[GLLB-SC] C3Si2Ti in P63mc: calculated E_g^dir = 2.472 eV
[r²SCAN] SrMgZnIn2 in I-4m2: cell volume per atom = 26.0 Å³/atom
[BEEF-vdW] FrHNi in Cmcm: B_0 = 15 GPa
[GGA-PBEsol] C6Hf2Ta3V in P3m1: cell volume per atom = 11.0 Å³/atom
[GGA-PBEsol] Cu4Zn2SiGeSe5S3 in P1: effective mass of electrons = 0.10 m0
[r²SCAN] Ag2GaInO4 in R-3m, superlattice period 2 + 2: ρ = 7.230 g cm⁻³, average nearest-neighbor distance = 2.078 Å, lattice parameter a = 3.128 Å, c = 75.48 Å, average bond length from Ga to its 6 closest atoms = 2.043 Å, average bond length from In to its 6 closest atoms = 2.142 Å
[DFT-LDA] Ag2AsS3 in Imm2, (100) biaxial strain, ε = -4.5% (remark: doubtful: the average over energy may be far from the value at the Fermi level itself, and can even change the other way): N(E) within ~0.2 eV of E_F = 0.620 states/eV per atom
[BEEF-vdW] Rh5Ta3 in Cmmm, (001) biaxial strain, ε = +0.8%: cell volume per atom = 15.7 Å³/atom